Computed values

α-hafnium tungstate was studied in r2SCANh, where its calculated electronic band gap equals 5.3 eV. Na5SrNbP4 (Cmc21, No. 36) was studied in HSE06, where its calculated electronic band gap equals 2.1 eV.